Simulation summary

formula & space group & system & functional & result \\
\hline
ScOI & C2/m & (100) in-plane biaxial strain of -2% & DFT-LDA & hole mass (harmonic mean over directions) 0.666 m_e \\
Nb$_2$HfSi$_2$C$_5$ & R3m & - & PET-OMAD-S (machine-learned potential) & shear modulus (Hill average) 64.99 GPa; Young's modulus (Hill average) 174.5 GPa; elastic constant C11 301.5 GPa; elastic constant C12 113.0 GPa; elastic constant C13 126.0 GPa; elastic constant C33 332.2 GPa \\